With r2SCAN+rVV10, we obtain for the cubic SrCl2(111)/α-SeO2(100) interface a work of separation of 0.464 J/m², a shortest distance across of 2.68 Å and an interface dipole of 0.122 eV.
Calculations on F-43m AgI(110) on P-4m2 CdZnTe2(100) [zincblende (110)] with r2SCAN+rVV10 yield a work of separation of 0.578 J/m², a shortest distance across of 2.70 Å and an interface dipole of 0.368 eV.
With r2SCAN+rVV10, we obtain for Fm-3m LiBr(100) on Ibam Na3AgO2(001) a work of separation of 0.603 J/m², a shortest distance across of 1.91 Å and an interface dipole of 2.74 eV.
Calculations on the cubic V3Sn(110)/cubic In2O3(110) interface with r2SCAN+rVV10 (remark: this method failed a lab check: work of separation) yield a work of separation of 4.39 J/m².
Calculations on the cubic LiCl(100)/cubic Y2O3(110) interface with r2SCAN+rVV10 yield a work of separation of 0.738 J/m², a shortest distance across of 1.82 Å and an interface dipole of 0.785 eV.
With r2SCAN+rVV10, we obtain for R-3c Ba3W2O9(11-23) on R-3c LaAlO3(11-20) a work of separation of 1.25 J/m², a shortest distance across of 1.85 Å and an interface dipole of -0.839 eV.
With r2SCAN+rVV10, we obtain for the wurtzite-derived Zn2PN3(100)/orthorhombic ZnSiN2(010) interface a work of separation of 3.71 J/m², a shortest distance across of 1.84 Å and an interface dipole of -1.47 eV.
Calculations on the orthorhombic Sc2Te3(001)/tetragonal MgSiAs2(101) interface with r2SCAN+rVV10 yield a work of separation of 0.591 J/m², a shortest distance across of 2.64 Å and an interface dipole of 0.187 eV.
Calculations on the tetragonal PbTiO3(100)/tetragonal HgI2(001) interface with r2SCAN+rVV10 yield a work of separation of 0.272 J/m², a shortest distance across of 3.16 Å and an interface dipole of 0.127 eV.
With r2SCAN+rVV10, we obtain for the α-MoB(001)/tetragonal GeO2(100) interface (remark: this method failed a lab check: work of separation) a work of separation of 1.43 J/m².
With r2SCAN+rVV10, we obtain for the hexagonal WC(11-20)/tetragonal SnO2(101) interface, coincidence cell 2 (remark: this method failed a lab check: work of separation) a work of separation of 3.33 J/m².
Calculations on the hexagonal InN(10-10)/rhombohedral LaSb5O12(10-11) interface with r2SCAN+rVV10 yield a work of separation of 0.783 J/m², a shortest distance across of 2.14 Å and an interface dipole of -1.81 eV.
Calculations on the hexagonal Ru(0001)/orthorhombic YAlO3(001) interface, coincidence cell 2 with r2SCAN+rVV10 (remark: this method failed a lab check: work of separation) yield a work of separation of 1.77 J/m².
With r2SCAN+rVV10, we obtain for the cubic Rb2S(110)/cubic Cu3TaS4(110) interface a work of separation of 1.23 J/m², a shortest distance across of 2.18 Å and an interface dipole of -1.40 eV.
With r2SCAN+rVV10, we obtain for the hexagonal BN(0001)/monoclinic HfO2(10-1) interface a work of separation of 0.503 J/m², a shortest distance across of 1.53 Å and an interface dipole of 0.678 eV.
With r2SCAN+rVV10, we obtain for the interface between V(110) and Ti2N(110) a work of separation of 4.15 J/m², a work of adhesion (at most twice the metal's surface energy) of 4.15 J/m², a contact angle of 65.2 degrees and a spacing of 1.21 Å.
Calculations on the tetragonal Ba2ZrO4(001)/tetragonal BaTiO3(110) interface, coincidence cell 3 with r2SCAN+rVV10 yield a work of separation of 0.583 J/m², a shortest distance across of 2.65 Å and an interface dipole of -0.964 eV.
Calculations on the 1T-PtTe2(0001)/L21 Co2FeAl(111) interface with r2SCAN+rVV10 yield a work of separation of 2.69 J/m², a shortest distance across of 2.55 Å and a contact potential of 0.406 eV.
With r2SCAN+rVV10, we obtain for the rock-salt NaI(100)/cubic PbTe(100) interface, coincidence cell 2 a work of separation of 0.238 J/m², a shortest distance across of 3.43 Å and an interface dipole of 0.0175 eV.
With r2SCAN+rVV10, we obtain for the hexagonal MoS2(0001)/cubic HfO2(111) interface a work of separation of 0.364 J/m², a shortest distance across of 3.11 Å and an interface dipole of -0.0514 eV.
With r2SCAN+rVV10, we obtain for P42/mnm TiO2(100) on P42/ncm AuBr(001) a work of separation of 0.182 J/m², a shortest distance across of 3.14 Å and an interface dipole of 0.103 eV.
Calculations on the cubic TiCoSb(110)/half-Heusler NbFeSb(110) interface with r2SCAN+rVV10 yield a work of separation of 4.53 J/m², a shortest distance across of 2.53 Å and an interface dipole of 0.0701 eV.
With r2SCAN+rVV10, we obtain for the cubic Si(100)/olivine-type Ca2GeO4(010) interface, coincidence cell 2 a work of separation of 1.82 J/m², a shortest distance across of 1.67 Å and an interface dipole of 2.23 eV.
With r2SCAN+rVV10, we obtain for Fm-3m LiF(100) on F-43m ZnS(110) a work of separation of 0.205 J/m², a shortest distance across of 2.40 Å and an interface dipole of -1.29 eV.
Calculations on Fm-3m CaF2(111) on Fm-3m BaF2(111) with r2SCAN+rVV10 yield a work of separation of 0.406 J/m², a shortest distance across of 2.20 Å and an interface dipole of 0.456 eV.
With r2SCAN+rVV10, we obtain for the interface between Au(111) and Mo2C(111) a work of separation of 2.84 J/m², a work of adhesion (at most twice the metal's surface energy) of 2.45 J/m², a contact angle of 0 degrees and a spacing of 1.67 Å.
Calculations on the trigonal MgI2(01-11)/tetragonal K2PtCl4(111) interface, coincidence cell 2 with r2SCAN+rVV10 yield a work of separation of 0.301 J/m², a shortest distance across of 2.54 Å and an interface dipole of 0.319 eV.
With r2SCAN+rVV10, we obtain for the cubic BaMoO3(100)/cubic GaSb(100) interface (remark: this method failed a lab check: work of separation) a work of separation of 1.05 J/m².
Calculations on the trigonal SrGeTeO6(11-22)/chalcopyrite AgAlTe2(101) interface with r2SCAN+rVV10 yield a work of separation of 1.04 J/m², a shortest distance across of 1.73 Å and an interface dipole of -0.107 eV.
Calculations on the 4H-CdBr2(0001) [4H polytype]/orthorhombic SrGd2O4(001) interface with r2SCAN+rVV10 yield a work of separation of 0.320 J/m², a shortest distance across of 3.04 Å and an interface dipole of -0.247 eV.
With r2SCAN+rVV10, we obtain for P4/mmm Sr2Nb5O9(001) on P21/m MoTe2(001) a work of separation of 0.970 J/m², a shortest distance across of 3.16 Å and a contact potential of -3.32 eV.
Calculations on Pm-3m HfRu(100) on Fm-3m HfN(100) with r2SCAN+rVV10 yield a work of separation of 5.62 J/m², a shortest distance across of 2.13 Å and a contact potential of 1.86 eV.